First-principles data

crystal, theory, remark, result
AgGaSe2(101)/SiSe2(010) stack, r2SCAN+rVV10, -, work of separation 0.33 J/m²; shortest distance across 2.78 Å; interface dipole 0.60 eV
Ir(111)/rutile-structured SnO2(101), r2SCAN+rVV10, this method failed a lab check: a work of adhesion's change between two substrates, work of separation 2.09 J/m²; work of adhesion (at most twice the metal's surface energy) 2.09 J/m²; contact angle 106 degrees